DFT results

Within G₀W₀@r2SCAN, before the exciton, barite-type CaSO4 (Pnma) is found to have a theoretical band gap by G0W0, before the exciton of 9.90 eV.
Within G₀W₀@r2SCAN, before the exciton, NaSr<sub>2</sub>ScSe<sub>4</sub> (Cmmm) is found to have a theoretical band gap by G0W0, before the exciton of 3.46 eV.